Computed values

Task: estimate the r²SCAN result for La4NS3 (I4/mmm).
Answer: La 5d orbital occupancy per atom 1.8, centroid of the occupied La 5d PDOS (EF = 0) -3.01 eV, La 4f orbital occupancy per atom 0.2, centroid of the occupied La 4f PDOS (EF = 0) -2.61 eV, N 2p orbital occupancy per atom 4.0 and centroid of the occupied N 2p PDOS (EF = 0) -2.74 eV

Task: estimate the r²SCAN result for Pd4Au3Bi2 (C2/m).
Answer: Pd 4d orbital occupancy per atom 9.4, centroid of the occupied Pd 4d PDOS (EF = 0) -2.69 eV, Au 5d orbital occupancy per atom 9.7, centroid of the occupied Au 5d PDOS (EF = 0) -4.33 eV, Bi 6s orbital occupancy per atom 1.8 and centroid of the occupied Bi 6s PDOS (EF = 0) -11.18 eV

Q: What does r2SCAN+rVV10 give for CrMoSe2S2 (P-6m2)?
A: The S 3p orbital occupancy per atom is 4.3 and the mean energy of the filled sulfur 3p states measured from the valence band edge is -3.81 eV.

Task: estimate the r²SCAN result for Na2Tl2IrO6 (C2/m).
Answer: Tl 6s orbital occupancy per atom 1.0, centroid of the occupied Tl 6s PDOS (EF = 0) -5.56 eV, Tl 6p orbital occupancy per atom 0.7, centroid of the occupied Tl 6p PDOS (EF = 0) -4.39 eV, Ir 5d orbital occupancy per atom 6.5 and centroid of the occupied Ir 5d PDOS (EF = 0) -3.84 eV

Q: What does r²SCAN give for Sr4Pd3Ga (Pmm2)?
A: The Pd 4d orbital occupancy per atom is 9.7, the centroid of the occupied Pd 4d PDOS (EF = 0) is -2.65 eV, the Ga 4s orbital occupancy per atom is 1.6, the centroid of the occupied Ga 4s PDOS (EF = 0) is -6.13 eV, the Ga 4p orbital occupancy per atom is 2.8 and the centroid of the occupied Ga 4p PDOS (EF = 0) is -1.70 eV.

Task: estimate the r²SCAN result for NiRu3P8 (P2/m).
Answer: Ni 3d orbital occupancy per atom 8.7, centroid of the occupied Ni 3d PDOS (EF = 0) -3.53 eV, Ru 4d orbital occupancy per atom 7.3, centroid of the occupied Ru 4d PDOS (EF = 0) -3.66 eV, P 3p orbital occupancy per atom 3.4 and centroid of the occupied P 3p PDOS (EF = 0) -4.76 eV

Task: estimate the r2SCAN+U result for KLuCoO3 (Cmcm).
Answer: K 3p orbital occupancy per atom 6.0, mean energy of the filled potassium 3p states measured from the valence band edge -13.45 eV, Lu 5d orbital occupancy per atom 1.3, mean energy of the filled lutetium 5d states measured from the valence band edge -3.43 eV, Lu 4f orbital occupancy per atom 14 and mean energy of the filled lutetium 4f states measured from the valence band edge -2.63 eV

Task: estimate the r²SCAN result for SrSn(IO3)6 (R-3).
Answer: Sn 5s orbital occupancy per atom 0.7, mean energy of the filled tin 5s states measured from the valence band edge -6.84 eV, Sn 5p orbital occupancy per atom 1.0, mean energy of the filled tin 5p states measured from the valence band edge -4.47 eV, I 5p orbital occupancy per atom 2.2 and mean energy of the filled iodine 5p states measured from the valence band edge -4.73 eV

Task: estimate the r2SCAN+rVV10 result for NaLuSe2 (R-3m).
Answer: Lu 5d orbital occupancy per atom 1.9, Lu 4f orbital occupancy per atom 14, mean energy of the filled lutetium 4f states measured from the valence band edge -4.21 eV, Se 4p orbital occupancy per atom 4.9 and mean energy of the filled selenium 4p states measured from the valence band edge -1.93 eV

Q: What does r2SCAN+rVV10 give for Sc4Bi3Sb (P2/c)?
A: The Sb 5s orbital occupancy per atom is 1.6, the centroid of the occupied Sb 5s PDOS (EF = 0) is -9.54 eV, the Sb 5p orbital occupancy per atom is 4.0 and the centroid of the occupied Sb 5p PDOS (EF = 0) is -2.70 eV.

Task: estimate the r²SCAN result for Co8Pd (I4/mmm).
Answer: Co 3d orbital occupancy per atom 7.7, centroid of the occupied Co 3d PDOS (EF = 0) -2.87 eV, Pd 4d orbital occupancy per atom 9.3 and centroid of the occupied Pd 4d PDOS (EF = 0) -3.99 eV

Q: What does r²SCAN give for Sr2Pd6As5 (I4/mmm)?
A: The Pd 4d orbital occupancy per atom is 9.3, the centroid of the occupied Pd 4d PDOS (EF = 0) is -3.20 eV, the As 4s orbital occupancy per atom is 1.7, the centroid of the occupied As 4s PDOS (EF = 0) is -11.65 eV, the As 4p orbital occupancy per atom is 3.7 and the centroid of the occupied As 4p PDOS (EF = 0) is -4.00 eV.

Q: What does r²SCAN give for CaLaAg (P-62m)?
A: The La 5d orbital occupancy per atom is 2.5, the centroid of the occupied La 5d PDOS (EF = 0) is -1.07 eV, the La 4f orbital occupancy per atom is 0.1, the centroid of the occupied La 4f PDOS (EF = 0) is -0.94 eV, the Ag 4d orbital occupancy per atom is 9.8 and the centroid of the occupied Ag 4d PDOS (EF = 0) is -5.02 eV.

Task: estimate the r²SCAN result for K3Tm(PO4)2 (P21/m).
Answer: K 3p orbital occupancy per atom 6.0, mean energy of the filled potassium 3p states measured from the valence band edge -11.41 eV, Tm 5d orbital occupancy per atom 1.2, mean energy of the filled thulium 5d states measured from the valence band edge -3.46 eV, P 3p orbital occupancy per atom 1.1 and mean energy of the filled phosphorus 3p states measured from the valence band edge -4.76 eV

Task: estimate the r2SCAN+rVV10 result for C2H8AsNO3 (P21).
Answer: C 2p orbital occupancy per atom 2.8, mean energy of the filled carbon 2p states measured from the valence band edge -5.75 eV, H 1s orbital occupancy per atom 0.6, mean energy of the filled hydrogen 1s states measured from the valence band edge -6.32 eV, As 4s orbital occupancy per atom 1.3 and mean energy of the filled arsenic 4s states measured from the valence band edge -6.89 eV

Task: estimate the r2SCAN+rVV10 result for HfGeSe3 (Pnma).
Answer: Hf 5d orbital occupancy per atom 2.7, Ge 4s orbital occupancy per atom 1.8, mean energy of the filled germanium 4s states measured from the valence band edge -6.63 eV, Ge 4p orbital occupancy per atom 1.9, Se 4p orbital occupancy per atom 4.5 and mean energy of the filled selenium 4p states measured from the valence band edge -2.73 eV

Task: estimate the r²SCAN result for Y3PtZn3Ge2 (P-62m).
Answer: Ge 4s orbital occupancy per atom 1.4, centroid of the occupied Ge 4s PDOS (EF = 0) -8.78 eV, Ge 4p orbital occupancy per atom 3.5 and centroid of the occupied Ge 4p PDOS (EF = 0) -2.48 eV

Q: What does r²SCAN give for La3Mg2Ag3In (Amm2)?
A: The La 5d orbital occupancy per atom is 2.4, the centroid of the occupied La 5d PDOS (EF = 0) is -1.63 eV, the La 4f orbital occupancy per atom is 0.1, the centroid of the occupied La 4f PDOS (EF = 0) is -1.26 eV, the Ag 4d orbital occupancy per atom is 9.7 and the centroid of the occupied Ag 4d PDOS (EF = 0) is -5.23 eV.

Q: What does r²SCAN give for WPt12In3 (P4/mmm)?
A: The W 5d orbital occupancy per atom is 4.7, the centroid of the occupied W 5d PDOS (EF = 0) is -4.21 eV, the Pt 5d orbital occupancy per atom is 9.0, the centroid of the occupied Pt 5d PDOS (EF = 0) is -3.47 eV, the In 5s orbital occupancy per atom is 1.2 and the centroid of the occupied In 5s PDOS (EF = 0) is -6.49 eV.

Task: estimate the r²SCAN result for La4Au2O (Cmce).
Answer: La 5d orbital occupancy per atom 2.1, centroid of the occupied La 5d PDOS (EF = 0) -1.95 eV, La 4f orbital occupancy per atom 0.2, centroid of the occupied La 4f PDOS (EF = 0) -2.59 eV, Au 5d orbital occupancy per atom 9.5 and centroid of the occupied Au 5d PDOS (EF = 0) -4.97 eV

Task: estimate the r2SCAN+rVV10 result for NaSrI3 (P-6).
Answer: I 5p orbital occupancy per atom 5.7 and mean energy of the filled iodine 5p states measured from the valence band edge -1.10 eV

Task: estimate the r²SCAN result for La2Mg4NiAg (Amm2).
Answer: Ag 4d orbital occupancy per atom 9.8 and centroid of the occupied Ag 4d PDOS (EF = 0) -5.58 eV

Task: estimate the r2SCAN+rVV10 result for C14H14ClN3O (P-1).
Answer: N 2p orbital occupancy per atom 3.7, mean energy of the filled nitrogen 2p states measured from the valence band edge -6.50 eV, Cl 3p orbital occupancy per atom 5.7 and mean energy of the filled chlorine 3p states measured from the valence band edge -1.57 eV

Q: What does r²SCAN give for Ti3VC2 (Imma)?
A: The Ti 3d orbital occupancy per atom is 2.8, the centroid of the occupied Ti 3d PDOS (EF = 0) is -1.95 eV, the V 3d orbital occupancy per atom is 3.8, the centroid of the occupied V 3d PDOS (EF = 0) is -1.94 eV, the C 2p orbital occupancy per atom is 3.4 and the centroid of the occupied C 2p PDOS (EF = 0) is -3.61 eV.